According to DFT (r2SCAN), the (301) surface of Mg8Sn in I4/mmm has a surface energy of 0.6 J/m².
At the RPA, on RPBE's structures level, the (111) surface of Na3Pd in Fm-3m (remark: relaxed again to a volume 11% larger than its try's) shows an adsorption energy of H in the RPA of -0.23 eV, an adsorption energy of CO in the RPA of -0.76 eV and an adsorption energy of H less that of CO in the RPA of 0.52 eV.
According to DFT (PBEsol), Ta2V3Si in P63/mmc has a formation energy of -0.4 eV per atom.
According to DFT (r2SCAN), LaMn2B6 in Immm has a computed band gap of 0.0 eV.
At the DFT (r2SCAN) level, Tb4FeGa6Ge6 in Im-3m shows a bulk modulus of 83 GPa.
At the DFT (r2SCAN) level, Sr2LaTa3O11 in Immm shows a magnetic moment of 0.0 μB per atom.
According to r2SCAN+rVV10, the (010) surface of CaLaMgTaO6 in Pc has a semilocal electron affinity of 2.21 eV and a semilocal ionisation energy of 6.92 eV.
At the DFT (r2SCAN) level, the point defect N(i) in InAlO2 in R-3m (remark: may include the filling of a band) shows a binding energy of one added N atom of -4.29 eV.
According to hybrid DFT (HSE06), Sr2BiV3O11 in P-1 has a computed least direct gap of 4.08 eV.
According to DFT (r2SCAN), NiZr12Sn3O32 in I-42m has a volume of 11 Å³ per atom.
At the DFT (r2SCAN) level, Pr2Sn3Bi (010) in Cmmm (remark: on the second side of (010), next to Pr) shows an energy of CO2's fragments side by side in r2SCAN of -0.47 eV and a transition-state energy for splitting CO2 in r2SCAN of -0.11 eV.
According to r2SCAN+rVV10, Sr3Ag2Sn3 in Cmcm has a density of 6.04 g/cm³, an energy above competing phases of 33 meV/atom, a cohesive energy of 3.43 eV/atom and a states at Fermi level of 0.44 per eV per atom.